Calculated properties

We ran r2SCAN on the (01-12) CuGeAsS surface (R3m) (Cu-terminated, with Ge beneath) and found that its work function is 5.07 eV.

We ran r2SCAN on the (101) SrMnRuAs2 surface (I-4m2) (As-terminated, with Mn beneath) and found that its work function is 4.01 eV.

We ran r2SCAN on the (001) Sr13Si14O surface (C2/m) (Si-terminated, with 2 Sr beneath) and found that its work function is 3.31 eV.

When the (010) MoMnAs2 surface (Pmn2_1) (As-terminated, with MoMn beneath) is calculated with r2SCAN, the work function is 5.13 eV.

We ran r2SCAN on the (010) Cr3C surface (Pnma) (Cr-terminated, with CrC beneath) and found that its work function is 4.18 eV.

We ran r2SCAN on the (001) surface of ScMg3Au2 (Pmc21) (ending in Mg over Sc) and found that its work function is 3.24 eV.

When the (100) surface of YB4 (P4/mbm) (ending in YB over B) is calculated with r2SCAN, the work function is 3.70 eV. When YB4 (phase not stated) is measured, the work function is 3.45 eV (1890 K, effective work function, approximate, thermionic emission).

We ran r2SCAN on the (112) surface of Sr5Ge3 (I4/mcm) (ending in Sr over 2 Sr) and found that its work function is 2.37 eV.

We ran r2SCAN on the (001) Zr2Pd2GaBi surface (I-42d) (Zr-terminated, with GaBi beneath) and found that its work function is 3.64 eV.

When the (100) HfTiPd2Cu2In2 surface (P-4m2) (TiPdCuIn-terminated, with HfPdCuIn beneath) is calculated with r2SCAN, the work function is 4.39 eV.

We ran r2SCAN on the (0001) PbTaS2 surface (P6_3/mmc) (S-terminated, with Ta beneath) and found that its work function is 5.88 eV.

We ran r2SCAN on the (10-11) Ba10Al3Ge7 surface (P6_3/mcm) (Ba-terminated, with AlGe and Ba beneath) and found that its work function is 2.66 eV.

When the (101) ThCr2Si2-type PuCo2Si2 surface (Co-terminated, with Si beneath) is calculated with r2SCAN, the work function is 4.77 eV.

We ran r2SCAN on the (103) surface of ScZr2N2 (Immm) (ending in ScZr2N2 over ScZr2N2) and found that its work function is 2.90 eV.

When the (011) surface of Ti4O (Pmmm) (ending in 2 Ti over Ti2O2) is calculated with r2SCAN, the work function is 3.77 eV.

When the (110) Ag2AuSiS4 surface (I-42m) (S-terminated, with 2 Ag beneath) is calculated with r2SCAN, the work function is 5.83 eV.

We ran r2SCAN on the (111) MgInCr4Se8 surface (F-43m) (Cr-terminated, with In beneath) and found that its work function is 3.97 eV.

When the (110) surface of Zr6Pt7Al16 (Fm-3m) (ending in 2 Al over 2 Zr) is calculated with r2SCAN, the work function is 4.19 eV.

We ran r2SCAN on the (010) TiNb2C3 surface (C2/m) (TiNbC2-terminated, with Nb2C2 beneath) and found that its work function is 3.70 eV.

We ran r2SCAN on the (001) Cu2TiS4 surface (Imma) (terminated by 2 S, with 2 Cu beneath) and found that its work function is 6.11 eV.

We ran r2SCAN on the (101) surface of Hf2Zn (I4/mmm) (ending in half a plane of Zn over Hf) and found that its work function is 3.94 eV.

When the (001) Ho3Ag4Sn4 surface (Immm) (terminated by a half layer of Ho, with HoSn2 beneath) is calculated with r2SCAN, the work function is 3.00 eV.

We ran r2SCAN on the (10-11) Nb10Si6C surface (P-31m) (Nb-terminated, with NbSi beneath) and found that its work function is 3.72 eV.

When the (111) Ti6PdSb surface (Pm-3) (Sb-terminated, with 3 Ti beneath) is calculated with r2SCAN, the work function is 3.65 eV.

When the (110) surface of Sc11Si10 (I4/mmm) (ending in half a plane of Si over 2 Si and ScSi2) is calculated with r2SCAN, the work function is 4.46 eV.

We ran r2SCAN on the (103) surface of Li2AuSn2 (I41/amd) (ending in Li over Li and AuSn2) and found that its work function is 3.75 eV.

We ran r2SCAN+rVV10 on the (001) Nb7Se12 surface (C2/m) (terminated by 3 Se, with 3 Nb, 3 Se and Nb beneath) and found that its work function is 5.74 eV.

When the (0001) surface of Zr4O (R-3) (ending in O over 3 Zr and 3 Zr) is calculated with r2SCAN, the work function is 3.77 eV.

We ran r2SCAN on the (100) B2 YIn surface (Pm-3m) (Y-terminated, with In beneath) and found that its work function is 3.36 eV.

We ran r2SCAN on the (001) Nd3Ni2Sn7 surface (Cmmm) (NdNi2Sn4-terminated, with Nd2Sn3 beneath) and found that its work function is 4.28 eV.

When the (001) Ca2Cu6P5 surface (I4/mmm) (terminated by a half layer of Ca, with P beneath) is calculated with r2SCAN, the work function is 2.59 eV.

When the (100) full-Heusler Co2CrAl surface (terminated by 2 Co, with CrAl beneath) is calculated with r2SCAN, the work function is 4.36 eV.